First-principles data

According to r2SCAN+SOC, a Sc dopant on a Ta site in tetragonal TaCo₂Cu (P4/mmm) (substitution level 1/8) has a substitution energy E_sub of -0.2 eV.
At the PBEsol+D3 level, a Hg dopant on a Ga site (site 2 of 3) in monoclinic ordered Ga₀.₃₇₅Al₀.₆₂₅As₀.₈₇₅Sb₀.₁₂₅ (Cm) (substitution level 1/6) (remark: doubtful: it includes the strain energy of another functional's geometry) shows a substitution energy E_sub of 1.3 eV.
At the HSE06 level, a N dopant on a C site in cubic Cr₂₃C₆ (Fm3̄m) (substitution level 1/6) (remark: doubtful: it includes the strain energy of another functional's geometry) shows a substitution energy E_sub of 0.0 eV.
According to r2SCAN+SOC, a Hg dopant on a Ga site in monoclinic ordered CuGaSe₀.₅Te₁.₅ (C2) (substitution level 1/8) (remark: doubtful: it includes the strain energy of another functional's geometry) has a substitution energy E_sub of 0.8 eV.
According to PBEsol, an Ag dopant on a Pd site in tetragonal PdNiGa (P4/nmm) (substitution level 1/8) has a substitution energy E_sub of 0.8 eV.
According to GAM, Se substituting for P (site 2 of 5) in In4Ga2P5As (Cm) (1 in 15) (remark: doubtful) has a substitution energy E_sub of 0.3 eV.
At the PET-OMat-S (machine-learned potential) level, a Sb dopant on an As site in tetragonal AlAs (P4₂/mnm) (substitution level 1/16) shows a substitution energy E_sub of 0.9 eV.
According to TM, a Li dopant on a Cu site in cubic Ir₇Cu (Fm3̄m) (substitution level 1/4) (remark: doubtful: it includes the strain energy of another functional's geometry) has a substitution energy E_sub of -0.9 eV.
According to HSE06, a C dopant on a N site (next to 2 Al, 1 Ga and 3 Sc) in monoclinic Sc₂Ga₃AlN₆ (C2/m) (substitution level 1/18) (remark: doubtful: it includes the strain energy of another functional's geometry) has a substitution energy E_sub of 4.4 eV.
At the PBEsol level, Cr substituting for Zn (4-fold site) in Zn2Mo3O8 (P63mc) (1 in 4) (remark: doubtful: this method may have relaxed the cell to another structure than the given one) shows a substitution energy E_sub of 0.7 eV.
According to HSE06, Mo substituting for Hf in HfTiGa2 (P4/mmm) (1 in 8) has a substitution energy E_sub of 0.7 eV.
At the r2SCAN+D3(BJ)-ATM level, a Pt dopant on a Rh site in cubic KSrRhH₆ (F4̄3m) (substitution level 1/8) shows a substitution energy E_sub of 0.7 eV.
According to AM05, a S dopant on a Se site in orthorhombic ordered Mg₀.₂₅Cd₀.₇₅Se₀.₂₅Te₀.₇₅ (Amm2) (substitution level 1/4) (remark: doubtful: it includes the strain energy of another functional's geometry) has a substitution energy E_sub of 0.1 eV.
According to PBEsol, a Co dopant on a Ni site in monoclinic Y₂NiAl₄Si₂ (C2/m) (substitution level 1/4) has a substitution energy E_sub of -0.2 eV.
At the rVV10 level, Bi substituting for Sb in CaCu2Sb2O4Se2 (C2/m) (1 in 8) shows a substitution energy E_sub of 0.2 eV.
According to HSE06, a Sn dopant on an In site in tetragonal ordered In₀.₂Al₀.₈P (I4̄m2) (substitution level 1/5) has a substitution energy E_sub of 1.7 eV.
According to PBEsol+D3(BJ), an In dopant on a Cu site (site 1 of 2) in orthorhombic Sr₂Cu₃O₅ (Cmmm) (substitution level 1/12) (remark: doubtful: it includes the strain energy of another functional's geometry) has a substitution energy E_sub of -1.0 eV.
At the HSE06 level, a Ga dopant on an Au site in cubic Ni₃AuO (Pm3̄m) (substitution level 1/7) (remark: doubtful: it includes the strain energy of another functional's geometry) shows a substitution energy E_sub of -0.9 eV.
At the HSE06 level, a substitutional Pb dopant (12-fold site) in A15 W (substitution level 1/32) shows a substitution energy E_sub of 3.4 eV.
According to LDA, a Co dopant on a Ni site in tetragonal SrCuNiP₂ (I4̄m2) (substitution level 1/5) (remark: doubtful: it includes the strain energy of another functional's geometry) has a substitution energy E_sub of 0.3 eV.
According to vdW-DF3-opt1, Y substituting for Ti in baddeleyite-type TiO2 (P21/c) (1 in 8) (remark: doubtful: it includes the strain energy of another functional's geometry) has a substitution energy E_sub of 1.6 eV.
At the r2SCAN level, Ir substituting for Al in delafossite CuAlO2 (R-3m) (1 in 7) shows a substitution energy E_sub of 7.0 eV.
At the MS1 level, Ga substituting for Zn (site 2 of 4) in CdHg3Zn4S8 (P3m1) (1 in 12) (remark: doubtful: it includes the strain energy of another functional's geometry) shows a substitution energy E_sub of 1.2 eV.
At the LDA level, a Sb dopant on a Hf site (next to 6 Se) in a sheet of ordered Hf₀.₆Zr₀.₄S₀.₈Se₁.₂ (substitution level 1/6) (remark: doubtful: it includes the strain energy of another functional's geometry) shows a substitution energy E_sub of 4.0 eV.